Relaxed structures from a DFT study of Sb on S's site in Zn4SeS3 (P-43m)

They can include metastable forms and reference structures, such as a clean host or a free molecule. Learned potentials proposed many of the starting structures, and made any amorphous part.

A periodic cell (S17SbSe6Zn24, charge -1), relaxed in r2SCAN:
48
Lattice="-5.4591 -5.4591 5.4591 -5.4591 5.4591 5.4591 -5.4591 0 -10.9182" pbc="T T T"
Zn -6.855 -1.396 -9.519
Zn -9.539 -1.442 -6.824
Zn -6.94 1.294 -6.792
S -8.14 -2.747 -5.492
Se -5.461 -0.07 -5.407
S -8.229 2.711 -5.434
Zn -9.433 -4.165 -4.139
Zn -6.881 -1.43 -4.017
Zn -9.534 1.393 -4.04
Sb -10.914 -2.736 -2.735
S -5.474 -2.73 -2.678
S -2.729 -0.025 -2.734
S -8.139 0.058 -2.717
S -10.916 2.732 -2.734
Zn -6.891 -4.07 -1.392
Zn -4.067 -1.39 -1.389
Zn -12.302 1.394 -1.432
Zn -6.824 1.44 -1.407
Zn -9.519 4.063 -1.408
Zn -9.432 -1.316 -1.316
Se -5.464 0.006 0.006
Se -10.909 0.059 0.044
S -8.179 2.734 -0.001
S -8.14 -2.727 0.061
Zn -9.508 -4.082 1.381
Zn -12.293 -1.438 1.359
Zn -6.847 -1.384 1.439
Zn -4.025 1.388 1.385
Zn -9.53 1.452 1.427
Zn -6.85 4.07 1.379
S -10.889 -2.735 2.695
S -13.589 -0.072 2.724
S -2.786 -0.074 2.726
S -8.188 0.038 2.727
S -5.441 2.732 2.668
S -5.487 -2.733 2.754
Zn -9.532 -1.386 4.013
Zn -6.843 1.454 4.024
Zn -4.032 4.026 4.013
Zn -6.87 -4.081 4.068
S -8.237 -2.726 5.39
Se -10.91 0.007 5.445
Se -5.466 0.056 5.405
S -8.194 2.737 5.448
Se -5.455 5.39 5.396
Zn -6.944 -1.319 6.769
Zn -9.551 1.444 6.858
S -8.237 0.057 8.164

A periodic cell (S17SbSe6Zn24, charge +1, atomic moments summing to 1.2 μB), relaxed in r2SCAN with forces of up to 0.10 eV/Å left:
48
Lattice="-5.4591 -5.4591 5.4591 -5.4591 5.4591 5.4591 -5.4591 0 -10.9182" pbc="T T T"
Zn -6.875 -1.4 -9.5
Zn -7.125 1.295 -6.758
S -8.089 -2.716 -5.512
Se -5.434 0.045 -5.518
Se -10.938 -5.418 -5.413
Se -10.946 -0.039 -5.42
S -8.285 2.742 -5.417
Zn -9.247 -4.164 -4.17
Zn -6.797 -1.386 -4.078
Zn -9.561 1.384 -4.018
S -8.099 0.052 -2.77
Sb -10.909 -2.737 -2.738
S -2.728 -0.016 -2.735
S -10.917 2.744 -2.736
Zn -12.271 1.385 -1.45
Zn -4.05 -1.406 -1.403
Zn -6.816 1.445 -1.396
Zn -9.499 4.06 -1.43
Zn -9.228 -1.286 -1.292
S -8.094 -2.757 0.038
Se -10.889 -0.035 -0.043
Se -5.468 -0.015 -0.015
S -8.188 2.735 -0.018
Zn -9.486 -4.062 1.395
Zn -12.274 -1.461 1.362
Zn -6.829 -1.378 1.441
Zn -9.499 1.405 1.383
Zn -4.111 1.391 1.401
Zn -6.865 4.051 1.396
S -10.888 -2.744 2.695
S -13.544 -0.062 2.724
S -2.828 -0.06 2.724
S -8.191 0.009 2.724
S -10.897 2.728 2.706
S -5.477 2.725 2.745
S -5.489 -2.741 2.756
Zn -9.549 -1.38 4.012
Zn -12.263 1.391 4.048
Zn -6.887 -4.066 4.056
Zn -4.1 -1.458 4.09
Zn -6.877 1.401 4.069
Zn -4.118 4.073 4.068
S -8.28 -2.758 5.41
Se -10.909 -0.013 5.465
S -8.188 2.735 5.467
Zn -7.15 -1.289 6.751
Zn -9.563 1.449 6.846
S -8.278 0.059 8.22

A periodic cell (S17SbSe6Zn24, atomic moments summing to 0.6 μB), relaxed in r2SCAN:
48
Lattice="-5.4591 -5.4591 5.4591 -5.4591 5.4591 5.4591 -5.4591 0 -10.9182" pbc="T T T"
Zn -6.857 -1.388 -9.51
Zn -9.525 -1.429 -6.842
Zn -7.044 1.359 -6.728
S -8.084 -2.72 -5.539
Se -5.455 0.001 -5.466
S -8.283 2.744 -5.389
Zn -9.359 -4.105 -4.212
Zn -6.841 -1.403 -4.048
Zn -9.553 1.372 -4.01
S -5.457 2.714 -2.765
Sb -10.901 -2.729 -2.736
S -5.455 -2.72 -2.711
S -8.15 0.014 -2.72
S -2.728 -0.025 -2.736
S -10.913 2.743 -2.734
Zn -12.27 1.37 -1.453
Zn -6.852 -4.064 -1.401
Zn -4.055 -1.397 -1.389
Zn -6.841 1.424 -1.404
Zn -9.508 4.075 -1.423
Zn -9.352 -1.368 -1.247
Se -10.893 0.021 0.02
Se -5.468 -0.005 -0.005
S -8.19 2.74 -0.017
S -8.093 -2.754 0.091
Zn -9.503 -4.074 1.399
Zn -12.297 -1.419 1.377
Zn -9.514 1.438 1.41
Zn -4.071 1.387 1.388
Zn -6.859 4.059 1.382
Zn -6.82 -1.377 1.458
S -13.602 -0.02 2.711
S -8.186 0.028 2.731
S -2.772 -0.024 2.73
S -5.464 2.72 2.703
S -5.457 -2.74 2.757
Zn -6.866 -4.081 4.049
Zn -9.559 -1.377 3.995
Zn -4.077 4.043 4.029
Zn -6.856 1.424 4.06
S -8.285 -2.763 5.357
Se -5.459 5.436 5.431
Se -10.909 -0.001 5.455
Se -5.472 -0.008 5.455
S -8.185 2.738 5.467
Zn -7.056 -1.378 6.708
Zn -9.537 1.427 6.855
S -8.225 0.013 8.173

A periodic cell (S17SbSe6Zn24, charge +2, atomic moments summing to 0.6 μB), relaxed in r2SCAN:
48
Lattice="-5.4591 -5.4591 5.4591 -5.4591 5.4591 5.4591 -5.4591 0 -10.9182" pbc="T T T"
Zn -6.918 -1.385 -9.445
Zn -9.58 -1.453 -6.782
Zn -7.215 1.292 -6.684
Se -5.41 0.096 -5.562
S -8.081 -2.716 -5.482
Se -10.998 -0.067 -5.37
S -8.418 2.72 -5.377
Se -10.987 -5.329 -5.286
Zn -9.258 -4.103 -4.113
Zn -6.725 -1.367 -4.147
Zn -9.643 1.36 -3.966
S -8.002 0.104 -2.846
S -2.734 0.005 -2.719
S -10.963 2.742 -2.685
Sb -11.056 -2.452 -2.458
Zn -12.368 1.359 -1.498
Zn -9.506 4.081 -1.461
Zn -4.045 -1.378 -1.381
Zn -6.751 1.47 -1.419
Zn -8.841 -1.318 -1.344
Se -11.006 -0.491 -0.512
S -8.166 2.757 -0.063
Se -5.463 0.015 -0.001
S -7.989 -2.808 0.074
Zn -12.343 -1.529 1.322
Zn -9.477 -4.052 1.398
Zn -6.866 4.081 1.416
Zn -6.789 -1.361 1.459
Zn -4.146 1.421 1.459
Zn -9.258 1.597 1.551
S -10.874 -2.7 2.661
S -13.53 -0.049 2.692
S -8.179 -0.002 2.744
S -10.884 2.73 2.685
S -5.51 -2.721 2.805
S -2.868 -0.041 2.772
S -5.524 2.747 2.792
Zn -9.559 -1.379 4.033
Zn -12.216 1.345 4.026
Zn -6.914 -4.045 4.096
Zn -6.885 1.411 4.127
Zn -4.224 4.125 4.151
S -8.319 -2.754 5.443
Se -10.9 -0.017 5.477
S -8.208 2.755 5.495
Zn -7.277 -1.235 6.765
Zn -9.624 1.502 6.85
S -8.421 0.078 8.233

A periodic cell (S17SbSe6Zn24, charge +2, atomic moments summing to 1.7 μB), relaxed in r2SCAN:
48
Lattice="-5.4591 -5.4591 5.4591 -5.4591 5.4591 5.4591 -5.4591 0 -10.9182" pbc="T T T"
Zn -7.13 1.151 -6.632
S -8.138 -2.711 -5.485
Se -10.902 0.006 -5.463
Se -5.406 0.004 -5.474
S -8.239 2.747 -5.443
Zn -9.242 -4.314 -4.297
Zn -6.802 -1.408 -4.055
Zn -9.545 1.405 -4.019
S -8.118 0.039 -2.765
Sb -10.918 -2.721 -2.738
S -2.728 -0.01 -2.735
S -10.917 2.74 -2.735
Zn -6.798 -4.061 -1.401
Zn -4.045 -1.402 -1.404
Zn -12.287 1.405 -1.445
Zn -6.805 1.437 -1.377
Zn -9.5 4.031 -1.417
Zn -9.22 -1.162 -1.174
S -8.127 -2.751 0.025
Se -10.929 0.004 -0.002
Se -5.458 -0.02 -0.014
Se -0.046 -0.002 0.001
S -8.183 2.727 -0.014
Zn -9.489 -4.056 1.415
Zn -12.273 -1.459 1.392
Zn -6.824 -1.371 1.436
Zn -9.489 1.42 1.404
Zn -4.117 1.398 1.389
Zn -6.868 4.058 1.395
S -10.893 -2.742 2.71
S -5.482 -2.744 2.742
S -13.58 -0.042 2.742
S -8.187 0.004 2.726
S -2.796 -0.038 2.711
S -10.9 2.727 2.72
S -5.475 2.725 2.727
Zn -6.886 -4.057 4.036
Zn -9.555 -1.368 4.018
Zn -6.884 1.422 4.048
Zn -4.11 4.048 4.04
Zn -4.104 -1.457 4.057
S -8.248 -2.748 5.423
Se -10.92 -0.019 5.464
S -8.192 2.727 5.468
Zn -7.158 -1.156 6.622
Zn -9.573 1.435 6.829
Zn -6.877 4.035 6.872
S -8.255 0.043 8.215

A periodic cell (S17SbSe6Zn24, charge +5), relaxed in r2SCAN:
48
Lattice="-5.4591 -5.4591 5.4591 -5.4591 5.4591 5.4591 -5.4591 0 -10.9182" pbc="T T T"
Zn -7.284 1.013 -6.6
Se -5.404 0.045 -5.583
S -8.125 -2.796 -5.479
S -8.264 2.746 -5.544
Se -10.925 -0.299 -5.032
Zn -9.185 -4.466 -4.39
Zn -6.64 -1.518 -4.227
Zn -9.625 1.614 -4.114
S -8.159 -0.084 -2.911
Sb -10.135 -1.516 -2.65
S -2.8 -0.038 -2.736
S -10.97 2.771 -2.737
Zn -4.078 -1.481 -1.464
Zn -12.327 1.399 -1.514
Zn -9.497 4.069 -1.515
Zn -6.53 1.795 -1.205
Zn -7.996 -0.556 -0.627
Se -10.78 -0.197 -0.397
S -8.158 -2.776 -0.079
Se -5.561 -0.091 -0.038
S -8.216 2.744 -0.043
Se -0.147 0.01 0.098
Zn -12.264 -1.482 1.241
Zn -9.485 -4.099 1.364
Zn -1.52 -1.428 1.445
Zn -9.405 1.392 1.392
Zn -6.907 4.075 1.43
Zn -4.218 1.372 1.494
Zn -6.835 -1.582 1.559
S -10.875 -2.721 2.576
S -10.879 2.619 2.64
S -13.507 -0.097 2.656
S -8.201 -0.086 2.72
S -2.952 -0.11 2.748
S -5.515 -2.836 2.849
S -5.585 2.676 2.785
Zn -9.624 -1.405 4.011
Zn -12.252 1.35 4.016
Zn -7.104 1.496 3.992
Zn -6.968 -4.137 4.073
Zn -4.149 -1.549 4.144
Zn -4.288 4.059 4.094
S -8.416 -2.874 5.407
Se -10.954 -0.046 5.471
S -8.282 2.697 5.511
Zn -7.628 -1.15 6.538
Zn -9.638 1.397 6.879
S -8.363 0.001 8.29

A periodic cell (S17SbSe6Zn24, charge +4, atomic moments summing to 0.5 μB), relaxed in r2SCAN with forces of up to 0.12 eV/Å left:
48
Lattice="-5.4591 -5.4591 5.4591 -5.4591 5.4591 5.4591 -5.4591 0 -10.9182" pbc="T T T"
Zn -7.298 1.018 -6.597
S -8.172 -2.774 -5.528
Se -5.467 0.025 -5.508
S -8.256 2.74 -5.504
Zn -9.195 -4.446 -4.412
Zn -6.785 -1.516 -4.171
Zn -9.683 1.495 -4.163
S -8.45 -0.248 -2.902
S -10.975 2.725 -2.756
S -2.798 -0.022 -2.721
Sb -10.388 -1.735 -2.31
Zn -4.091 -1.469 -1.467
Zn -12.338 1.376 -1.501
Zn -9.585 4.066 -1.496
Zn -6.564 1.82 -1.155
Zn -8.04 -0.599 -0.649
Se -10.843 -0.191 -0.239
S -8.107 -2.788 0.031
Se -5.584 -0.078 -0.05
Se -0.096 -0.034 0.031
S -8.267 2.766 -0.029
Zn -12.315 -1.481 1.345
Zn -9.511 -4.091 1.402
Zn -9.423 1.413 1.436
Zn -4.156 1.424 1.431
Zn -6.912 4.096 1.429
Zn -6.818 -1.549 1.609
S -10.872 -2.704 2.649
S -13.588 -0.069 2.699
S -8.207 -0.052 2.71
S -2.861 -0.072 2.657
S -10.932 2.644 2.651
S -5.558 2.706 2.71
S -5.463 -2.864 2.799
Zn -4.126 -1.482 4.025
Zn -12.278 1.354 4.037
Zn -6.945 1.417 4.039
Zn -4.207 4.044 4.017
Zn -6.933 -4.119 4.074
Zn -9.539 -1.389 4.071
Se -5.501 -0.023 5.388
S -8.268 2.702 5.443
S -8.266 -2.793 5.455
Se -10.959 -0.052 5.452
Zn -7.175 -1.173 6.622
Zn -9.585 1.371 6.813
Zn -6.941 3.997 6.839
S -8.292 -0.01 8.207

A periodic cell (S17SbSe6Zn24, charge +3), relaxed in r2SCAN:
48
Lattice="-5.4591 -5.4591 5.4591 -5.4591 5.4591 5.4591 -5.4591 0 -10.9182" pbc="T T T"
Zn -6.916 -1.37 -9.417
Zn -7.205 1.313 -6.764
Zn -9.533 -1.543 -6.71
Se -5.367 0.166 -5.679
S -7.97 -2.751 -5.495
S -8.409 2.702 -5.439
Se -11.017 -5.296 -5.258
Se -10.877 -0.513 -4.844
Zn -9.15 -4.186 -4.202
Zn -6.636 -1.32 -4.214
Zn -9.535 1.353 -3.926
S -7.885 0.115 -2.853
Sb -10.914 -2.275 -2.712
S -2.728 -0.003 -2.736
S -10.921 2.74 -2.737
Zn -12.299 1.356 -1.542
Zn -9.471 4.087 -1.513
Zn -4.049 -1.378 -1.405
Zn -6.7 1.513 -1.428
Zn -8.741 -1.282 -1.345
Se -10.947 -0.478 -0.59
S -8.152 2.76 -0.097
S -7.962 -2.82 0.048
Se -5.471 -0.004 -0.021
Zn -12.305 -1.543 1.238
Zn -9.457 -4.059 1.366
Zn -6.78 -1.373 1.437
Zn -6.874 4.082 1.384
Zn -4.186 1.36 1.469
Zn -9.281 1.566 1.464
S -10.853 -2.695 2.601
S -10.848 2.737 2.637
S -13.462 -0.079 2.651
S -8.195 -0.018 2.718
S -5.525 -2.688 2.842
S -2.912 -0.071 2.804
S -5.527 2.739 2.798
Zn -7.127 1.597 3.942
Zn -9.601 -1.382 4.002
Zn -12.185 1.363 3.978
Zn -6.923 -4.049 4.077
Zn -4.283 4.135 4.199
S -8.411 -2.816 5.404
Se -10.901 -0.007 5.465
S -8.232 2.762 5.538
Zn -7.642 -1.235 6.749
Zn -9.681 1.51 6.879
S -8.486 0.115 8.302

A periodic cell (S17SbSe6Zn24, charge +3, atomic moments summing to 1.1 μB), relaxed in r2SCAN:
48
Lattice="-5.4591 -5.4591 5.4591 -5.4591 5.4591 5.4591 -5.4591 0 -10.9182" pbc="T T T"
Zn -7.206 1.09 -6.557
S -8.03 -2.715 -5.515
Se -5.376 0.056 -5.531
S -8.259 2.746 -5.461
Se -10.821 -0.334 -5.108
Zn -9.172 -4.311 -4.343
Zn -6.695 -1.389 -4.079
Zn -12.316 4.044 -4.021
Zn -9.452 1.437 -3.946
Sb -10.687 -2.205 -3.24
S -8.015 0.049 -2.758
S -5.458 2.71 -2.778
S -2.736 -0.013 -2.735
S -10.886 2.747 -2.744
Zn -12.207 1.384 -1.463
Zn -6.794 -4.056 -1.415
Zn -4.048 -1.39 -1.399
Zn -9.471 4.047 -1.426
Zn -6.77 1.464 -1.342
Zn -9.138 -1.125 -1.154
S -8.118 -2.759 0.014
Se -10.905 -0.024 -0.016
Se -5.459 -0.03 -0.001
Se -0.061 0.037 0.043
S -8.18 2.728 -0.006
Zn -9.483 -4.043 1.414
Zn -12.283 -1.454 1.378
Zn -6.833 -1.386 1.41
Zn -9.499 1.41 1.388
Zn -4.148 1.365 1.417
Zn -6.879 4.061 1.399
S -13.569 -0.029 2.72
S -8.201 -0.031 2.729
S -2.801 -0.035 2.731
S -10.867 2.716 2.726
S -5.517 -2.718 2.77
S -5.493 2.693 2.767
Zn -7.102 1.557 3.914
Zn -6.896 -4.074 4.028
Zn -4.033 -1.526 4.029
Zn -9.626 -1.381 3.987
Zn -4.18 4.053 4.088
S -8.347 -2.801 5.378
Se -10.92 -0.012 5.477
S -8.198 2.729 5.513
Zn -7.602 -1.087 6.553
Zn -9.627 1.468 6.862
S -8.33 0.09 8.284

A periodic cell (S17SbSe6Zn24, charge +2, atomic moments summing to 0.6 μB), relaxed in r2SCAN with forces of up to 0.14 eV/Å left:
48
Lattice="-5.4591 -5.4591 5.4591 -5.4591 5.4591 5.4591 -5.4591 0 -10.9182" pbc="T T T"
Zn -7.214 1.311 -6.683
Se -5.422 0.093 -5.565
S -8.102 -2.697 -5.478
S -8.413 2.741 -5.372
Se -10.995 -5.337 -5.314
Zn -9.23 -4.177 -4.195
Zn -6.737 -1.357 -4.137
Zn -9.649 1.371 -3.976
S -8.014 0.118 -2.842
S -2.738 0.002 -2.727
S -10.976 2.739 -2.69
Sb -11.026 -2.379 -2.408
Zn -12.38 1.371 -1.483
Zn -9.524 4.077 -1.461
Zn -4.053 -1.392 -1.405
Zn -8.833 -1.333 -1.364
Zn -6.754 1.478 -1.422
Se -10.991 -0.421 -0.446
S -8.183 2.748 -0.072
Se -5.463 0.008 -0.021
S -7.998 -2.8 0.084
Zn -12.343 -1.503 1.34
Zn -9.493 -4.058 1.397
Zn -4.149 1.42 1.432
Zn -6.88 4.073 1.405
Zn -1.458 -1.385 1.458
Zn -6.791 -1.349 1.454
Zn -9.322 1.532 1.477
S -10.875 -2.693 2.66
S -13.545 -0.034 2.707
S -8.194 0.002 2.724
S -10.892 2.71 2.66
S -5.506 -2.716 2.791
S -2.853 -0.022 2.758
S -5.524 2.745 2.773
Zn -9.555 -1.38 4.028
Zn -12.221 1.359 4.037
Zn -6.913 -4.04 4.077
Zn -4.122 -1.436 4.113
Zn -6.897 1.416 4.101
Zn -4.224 4.119 4.131
S -8.302 -2.747 5.442
Se -5.534 -0.05 5.528
Se -10.912 -0.028 5.464
S -8.212 2.756 5.481
Zn -7.261 -1.208 6.741
Zn -9.637 1.498 6.826
S -8.417 0.088 8.222

A periodic cell (S17SbSe6Zn24, charge +3), relaxed in r2SCAN:
48
Lattice="-5.4591 -5.4591 5.4591 -5.4591 5.4591 5.4591 -5.4591 0 -10.9182" pbc="T T T"
Zn -7.169 1.085 -6.58
S -7.961 -2.783 -5.677
Se -5.409 0.012 -5.472
S -8.21 2.73 -5.47
Se -10.902 -5.426 -5.426
Se -10.857 -0.248 -5.434
Zn -9.285 -4.053 -4.274
Zn -6.739 -1.54 -4.159
Zn -9.546 1.42 -4.111
Zn -12.262 4.048 -4.076
Zn -4.049 1.341 -3.977
Sb -10.47 -1.912 -3.301
S -8.452 -0.399 -2.89
S -10.851 2.71 -2.789
S -5.49 2.705 -2.768
S -2.732 -0.031 -2.669
Zn -12.181 1.311 -1.566
Zn -9.499 4.07 -1.463
Zn -4.048 -1.422 -1.379
Zn -6.614 1.696 -1.094
Zn -9.068 -1.068 -0.767
Se -5.501 -0.058 0.009
S -8.245 2.756 0.031
S -8.104 -2.849 0.113
Se -10.938 0.02 0.052
Zn -12.341 -1.415 1.417
Zn -4.139 1.367 1.422
Zn -6.841 -1.416 1.489
Zn -9.542 1.422 1.458
Zn -6.885 4.059 1.458
S -13.642 0.017 2.692
S -8.214 -0.026 2.742
S -2.73 -0.013 2.667
S -5.492 -2.75 2.759
S -10.912 2.716 2.777
S -5.495 2.67 2.782
Zn -3.931 -1.548 3.925
Zn -9.582 -1.405 4.016
Zn -12.29 1.343 4.04
Zn -7.018 1.46 4.008
Zn -6.848 -4.098 4.071
Zn -4.147 4.046 4.074
S -8.291 -2.804 5.415
Se -10.945 -0.06 5.469
S -8.191 2.719 5.509
Zn -7.487 -1.097 6.595
Zn -9.638 1.443 6.821
S -8.352 0.09 8.233

A periodic cell (S17SbSe6Zn24, charge +5), relaxed in r2SCAN with forces of up to 0.25 eV/Å left:
48
Lattice="-5.4591 -5.4591 5.4591 -5.4591 5.4591 5.4591 -5.4591 0 -10.9182" pbc="T T T"
Zn -7.341 1.06 -6.591
Se -5.48 0.057 -5.56
S -8.234 -2.754 -5.547
S -8.312 2.759 -5.502
Se -10.944 -0.098 -5.43
Zn -9.278 -4.407 -4.443
Zn -6.813 -1.495 -4.286
Zn -9.724 1.515 -4.173
Zn -4.211 1.276 -3.943
S -2.765 0.002 -2.76
S -5.535 2.707 -2.776
S -8.244 -0.095 -2.718
S -11.001 2.712 -2.741
Sb -9.949 -1.642 -1.678
Zn -12.409 1.387 -1.521
Zn -9.609 4.011 -1.469
Zn -6.737 -1.394 -1.368
Zn -3.894 -1.427 -1.387
Zn -6.865 1.561 -1.305
S -8.272 -2.689 -0.125
Se -10.991 -0.016 -0.021
Se -5.452 0.026 0.015
Se -0.162 0 0.006
S -8.285 2.771 -0.015
Zn -9.393 1.317 1.327
Zn -12.406 -1.505 1.389
Zn -1.481 -1.443 1.401
Zn -6.915 4.059 1.388
Zn -4.035 1.534 1.54
Zn -6.852 -1.263 1.587
S -5.582 -2.77 2.695
S -13.717 -0.074 2.671
S -2.87 -0.078 2.689
S -10.96 2.7 2.682
S -5.584 2.699 2.721
S -8.283 -0.003 2.792
Zn -6.944 -4.045 4.04
Zn -4.199 -1.495 3.992
Zn -9.657 -1.421 4.036
Zn -12.327 1.185 3.96
Zn -4.266 4.065 4.021
Zn -6.892 1.368 4.096
S -8.322 -2.765 5.406
Se -10.985 -0.022 5.463
S -8.226 2.663 5.487
Zn -7.33 -1.1 6.528
Zn -9.629 1.414 6.842
S -8.334 -0.014 8.208

A periodic cell (S17SbSe6Zn24, charge +3), relaxed in r2SCAN:
48
Lattice="-5.4591 -5.4591 5.4591 -5.4591 5.4591 5.4591 -5.4591 0 -10.9182" pbc="T T T"
Zn -9.491 -1.437 -6.835
Zn -6.954 1.37 -6.714
S -8.081 -2.781 -5.552
Se -5.482 -0.113 -5.48
Se -10.952 -0.09 -5.422
S -8.332 2.702 -5.447
Zn -9.26 -4.241 -4.328
Zn -6.845 -1.471 -4.077
Zn -4.153 1.26 -4.037
Zn -9.605 1.382 -4.035
S -8.006 0.142 -2.838
S -10.961 2.725 -2.776
S -2.799 -0.041 -2.715
Sb -10.43 -2.487 -2.007
Zn -12.282 1.337 -1.545
Zn -6.767 1.632 -1.532
Zn -9.561 4.025 -1.472
Zn -4.101 -1.504 -1.436
Zn -8.201 -0.704 -0.747
S -8.523 -2.948 -0.361
Se -10.813 -0.315 -0.378
Se -5.604 -0.066 -0.078
S -8.204 2.722 -0.071
Se -0.09 0.045 0.046
Zn -12.331 -1.478 1.254
Zn -1.471 -1.367 1.448
Zn -9.417 1.439 1.386
Zn -6.929 4.054 1.405
Zn -4.167 1.393 1.463
Zn -6.594 -1.15 1.799
S -10.841 -2.641 2.601
S -13.627 -0.105 2.628
S -10.935 2.617 2.653
S -5.559 2.721 2.741
S -5.472 -2.782 2.802
S -8.238 0.026 2.784
S -2.792 0.034 2.758
Zn -12.315 1.27 3.934
Zn -6.947 -4.095 4.057
Zn -9.617 -1.37 4.071
Zn -4.19 4.036 4.092
Zn -6.876 1.44 4.154
S -8.351 -2.809 5.411
Se -10.996 0.009 5.483
S -8.238 2.747 5.501
Zn -7.332 -1.143 6.52
Zn -9.577 1.418 6.842
S -8.309 -0.028 8.21

A periodic cell (S17SbSe6Zn24, charge +4, atomic moments summing to 0.5 μB), relaxed in r2SCAN with forces of up to 0.10 eV/Å left:
48
Lattice="-5.4591 -5.4591 5.4591 -5.4591 5.4591 5.4591 -5.4591 0 -10.9182" pbc="T T T"
Zn -7.166 1.196 -6.605
S -8.199 -2.734 -5.561
Se -5.431 0.006 -5.535
S -8.334 2.749 -5.463
Zn -9.244 -4.364 -4.434
Zn -6.877 -1.391 -4.241
Zn -9.653 1.42 -4.089
Zn -4.192 1.254 -3.911
S -5.532 -2.74 -2.764
S -8.131 0.033 -2.808
S -10.984 2.712 -2.761
S -2.755 -0.035 -2.725
Sb -10.247 -2.059 -1.561
Zn -12.379 1.383 -1.532
Zn -6.897 1.551 -1.451
Zn -9.586 3.986 -1.461
Zn -3.97 -1.455 -1.384
Zn -6.972 -1.364 -1.385
S -8.327 -2.77 -0.097
Se -10.98 -0.065 -0.082
Se -5.497 0.008 -0.03
Se -0.129 0.028 0.007
S -8.257 2.74 -0.03
Zn -9.445 1.324 1.303
Zn -12.4 -1.464 1.366
Zn -1.465 -1.407 1.412
Zn -6.921 4.038 1.381
Zn -4.064 1.482 1.511
Zn -6.843 -1.244 1.59
S -10.949 -2.699 2.663
S -5.563 -2.748 2.705
S -13.712 -0.063 2.683
S -2.803 -0.012 2.725
S -5.567 2.701 2.722
S -8.291 0.022 2.782
Zn -6.938 -4.044 4.037
Zn -9.642 -1.402 4.048
Zn -4.158 -1.45 3.995
Zn -12.319 1.208 3.963
Zn -4.24 4.052 4.042
Zn -6.896 1.39 4.097
S -8.323 -2.773 5.411
Se -5.487 -0.076 5.474
Se -10.985 -0.014 5.474
S -8.22 2.692 5.498
Zn -7.319 -1.098 6.516
Zn -9.618 1.427 6.842
S -8.332 -0.015 8.201

A periodic cell (S35SbSe12Zn48, charge +4, atomic moments summing to 0.5 μB), relaxed in r2SCAN:
96
Lattice="5.4591 10.9182 5.4591 5.4591 5.4591 -10.9182 -5.4591 10.9182 -5.4591" pbc="T T T"
Zn 4.024 12.333 -12.347
Zn 1.371 14.941 -12.328
Zn 4.096 17.627 -12.247
Zn 3.901 20.573 -12.23
S 2.757 8.203 -10.861
S 2.719 13.658 -10.933
Se 0.027 16.418 -10.948
S 2.822 19.069 -10.855
Se 5.496 21.815 -10.871
Zn 3.838 9.817 -9.67
Zn 1.327 12.376 -9.571
Zn -1.418 14.981 -9.546
Zn 4.026 14.984 -9.524
Zn 1.338 17.764 -9.425
Zn 6.968 23.343 -9.396
Zn 4.094 20.36 -9.307
S 7.996 10.76 -8.278
S 2.628 10.994 -8.163
S -0.01 13.701 -8.216
S 5.436 13.681 -8.161
S 2.723 16.388 -8.191
S 8.216 16.397 -8.16
S 2.719 21.807 -8.175
S 8.183 21.815 -8.187
S 5.427 24.551 -8.178
S 5.526 19.059 -8.118
Sb 6.093 9.331 -7.508
Zn -1.365 12.307 -6.97
Zn 1.313 9.539 -6.874
Zn 3.967 12.403 -6.885
Zn 1.371 15.01 -6.87
Zn 6.85 15.043 -6.874
Zn 4.054 17.755 -6.837
Zn 1.38 20.419 -6.827
Zn 6.864 20.445 -6.814
Zn 4.031 23.212 -6.836
Zn 3.645 6.527 -6.528
Se 5.424 10.9 -5.553
S -2.756 13.63 -5.572
S 2.658 8.235 -5.454
Se -0.049 10.95 -5.456
Se -0.017 16.414 -5.455
S 2.721 19.093 -5.469
Se 5.44 21.829 -5.46
S 2.695 13.692 -5.45
S 8.161 13.691 -5.437
Se 5.463 16.382 -5.446
Se 10.871 16.37 -5.446
Zn -3.701 11.966 -4.386
Zn -1.381 14.888 -4.263
Zn -1.372 9.465 -4.079
Zn 1.439 12.277 -4.125
Zn 6.935 12.285 -4.057
Zn 4.083 14.967 -4.07
Zn 1.443 17.76 -4.062
Zn 6.803 17.825 -4.055
Zn 4.031 20.429 -4.075
Zn 1.335 6.833 -4.05
Zn 4.028 9.494 -4.047
Zn 9.507 14.986 -3.996
S 2.723 5.472 -2.76
S 2.724 10.924 -2.755
S 5.449 13.561 -2.797
S 8.108 16.355 -2.752
S 0.041 19.133 -2.759
S 2.716 21.845 -2.76
S -0.005 8.18 -2.726
S 5.432 8.214 -2.726
S -2.701 10.869 -2.703
S -0.068 13.677 -2.694
S 2.756 16.374 -2.746
S 5.418 19.121 -2.727
Zn 1.36 4.061 -1.517
Zn 4.032 6.858 -1.421
Zn 1.411 9.508 -1.43
Zn 4.064 12.285 -1.403
Zn 6.79 14.897 -1.43
Zn 1.53 14.966 -1.426
Zn 4.065 17.765 -1.396
Zn 1.423 20.475 -1.412
Zn -1.111 18.141 -1.118
Se 0.028 5.479 -0.043
S 2.765 8.221 -0.006
Se 0.059 10.864 0.041
Se 5.457 10.916 -0.004
S 2.733 13.621 -0.011
S 8.179 13.659 -0.023
Se 5.45 16.352 -0.025
S 2.716 19.106 -0.012
Zn 1.268 7.069 1.263
Zn 4.061 9.565 1.414
Zn 1.427 12.311 1.415
Zn 6.853 12.324 1.366
Zn 4.046 14.974 1.372
S 5.434 13.643 2.691
Zn 4.066 12.371 4.058
